| crystal | system | method | remark | result |
|---|---|---|---|---|
| Si(110) with adsorbed H covering the rest of the surface | band of the antisymmetric Si-Cl stretch of Cl bonded to Si (one mode per cell) at the reacting site after the step SiHCl3(g) → SiHCl2* + Cl* (at two bonded surface atoms (bare Si and bare Si)), 1.3 nm² surface cell | rev-vdW-DF2 | the product may have lower forms | harmonic wavenumber 537 cm-1 |
| free-standing HfO2 slab (parent phase: tetragonal P42/nmc, orientation: (101), cation layers: 3) | indexing cell: 3.6 × 3.6 × 5.2 Å, adsorbates: none | r2SCAN+rVV10 | not checked against measurements | mean cation Bader charge in cation layer 1 (counted from the surface, mean of both faces) 2.67 e; mean cation Bader charge in cation layer 2 (counted from the surface, mean of both faces) 2.68 e |
| amorphous indium gallium zinc oxide with an atomic ratio of In:Ga:Zn = 3:1:1 | In atom (bonded to 5 O at 2.07 to 2.16 Å), no defects, quench #2 | HSE06 on r2SCAN geometries | such values missed their lab check, which had only other elements; a learned potential made the glass | quadrupole coupling C_Q of ¹¹⁵In 321 MHz |
| carbon diffusion from below toward the Ru(0001) surface | C areal density 1.7 nm⁻², from the energetically preferred site 2.15–4.3 Å below the surface to that in the top 2.15 Å | rev-vdW-DF2 | - | overall barrier (without zero-point energy) 1.98 eV; zero-point correction to the barrier 0 eV; rate prefactor (300 °C) 7.1e+12 s⁻¹ |
| ZB indium(III) phosphide | Sn-on-P substitution, optimal growth conditions for doping, Sn at 0 eV and P at -0.71 eV on a chemical-potential scale where the pure elements are 0 | r2SCAN+rVV10 with HSE06 band edges | not checked against measurements | formation energy with Fermi level at valence band top (charge +1) 1.18 eV; formation energy with Fermi level at valence band top (charge -1) 2.07 eV; formation energy with Fermi level in mid gap 1.36 eV |
| amorphous In-Ga-Zn oxide (In:Ga:Zn = 1:3:6) | O atom (bonded to 2 Ga and 1 Zn; 3.23 Å from the defect) at interstitial H (charge -1; as a hydroxyl; nearest metals Zn at 2.4 Å, Ga at 2.4 Å, Zn at 2.6 Å, Ga at 2.9 Å and Zn at 3.2 Å) | r2SCAN meta-GGA | not checked against measurements; a learned potential made the glass; it may ionize in a larger cell; metals trap two of the electrons, and in HSE06 such forms are almost never as stable as charge +1; without the cell's charged background, about 0.2 eV higher per unit of positive charge; with the core hole its sign may differ | initial-state O 1s binding-energy shift (relative to its element's mean in the defect-free film) -0.40 eV; initial-state O 1s binding-energy shift (relative to the same atom without the defect) -0.64 eV |
| wurtzite AlN with Zn on 16.7% of the cation sites and Ti on 16.7% of the cation sites | stress-free, one quasi-random Al32Zn8Ti8N48 cell, uniform polarization reversal through the layered hexagonal structure | DFT (PBEsol) | the same calculation in r2SCAN+rVV10 missed its lab check; real films switch at far lower fields | intrinsic coercive field from the path's steepest slope (forward) 17.6 MV/cm; intrinsic coercive field from the path's steepest slope (backward) 17.2 MV/cm |
| C2H4* dissociation to CH2CH* + H* at the (111) surface of nickel | - | harmonic transition-state theory on rev-vdW-DF2 | this method missed its lab check on barriers | log10 of the forward rate constant in s⁻¹ (200 °C) 7.9; log10 of the forward rate constant in s⁻¹ (300 °C) 8.8; log10 of the forward rate constant in s⁻¹ (400 °C) 9.5; log10 of the backward rate constant in s⁻¹ (300 °C, per site at unit coverages) 8.3; log10 of the reaction probability per collision from the gas (300 °C) 0.0 |
| non-crystalline In-Zn oxide of metal composition In:Zn = 1:5 | O atom (bonded to 2 In and 2 Zn at 2.08 to 2.21 Å), no defects, quench #1 | HSE06 on r2SCAN geometries | such values missed their lab check; a learned potential made the glass | quadrupole coupling C_Q of ¹⁷O 3.55 MHz |
| wurtzite Al0.67Sc0.33N with Mg on 8.33% of the cation sites and Hf on 8.33% of the cation sites | stress-free, one quasi-random Al24Sc16Hf4Mg4N48 cell, single domain | r2SCAN+rVV10 | not checked against measurements | piezoelectric constant e33 3.44 C/m²; piezoelectric constant e31 -0.82 C/m²; piezoelectric constant e15 -0.18 C/m²; piezoelectric constant e31,f of a clamped film -4.19 C/m² |
| amorphous InGaZnO4 | Zn atom (bonded to 4 O at 1.93 to 2.10 Å), defect-free, quenched sample 4 | HSE06 on r2SCAN geometries | such values missed their lab check; a learned potential made the glass | quadrupole coupling C_Q of ⁶⁷Zn -18.7 MHz |
| bare tungsten(110) | reaction Hf(NMe2)4 → C8H23HfN4* + H* (by C-H scission; Hf(NMe2)4 = tetrakis(dimethylamido)hafnium) at a full inhibitor layer of acetic acid (bound by AcOH → C2H3O2* + ½ H2; 7.4 per nm²), A = 1.48 nm², P = 10 Pa | transition-state theory on rev-vdW-DF2//r2SCAN+rVV10 | not checked against measurements; the inhibitors move aside, over an unknown barrier; with estimated vibrations | Arrhenius activation energy of the reaction from the adsorbed state (250 °C) 2.75 eV; log10 of the rate constant of the reaction from the adsorbed state in s⁻¹ (250 °C) -18.0; log10 of the reverse rate constant in s⁻¹ (250 °C) 1.4; log10 of the reaction probability per collision (250 °C) -33.3 |